| Compound | Space group | Theory | Formation energy per atom [eV per atom] | measured |
|---|---|---|---|---|
| CaZn2P2 | P-3m1 | PBEsol | -0.72 | - |
| orthorhombic germanium selenide | - | r2SCAN0 | -0.19 | formation enthalpy = -50.3 kJ/mol (298.15 K, fluorine combustion calorimetry) |